NaC<sub>2</sub>O<sub>3</sub>N<sub>2</sub>H<sub>3</sub> in P2<sub>1</sub>/m by r2SCAN => root-mean-square displacement of Na along one axis at 298 K 0.139 angstrom, root-mean-square displacement of C along one axis at 298 K 0.133 angstrom, root-mean-square displacement of O along one axis at 298 K 0.145 angstrom, root-mean-square displacement of N along one axis at 298 K 0.129 angstrom, root-mean-square displacement of H along one axis at 298 K 0.194 angstrom
CdGa<sub>4</sub>Sb<sub>4</sub>Se in R3m by r2SCAN+rVV10 => root-mean-square displacement of Cd along one axis at 298 K 0.137 angstrom, root-mean-square displacement of Ga along one axis at 298 K 0.113 angstrom, root-mean-square displacement of Sb along one axis at 298 K 0.106 angstrom, root-mean-square displacement of Se along one axis at 298 K 0.117 angstrom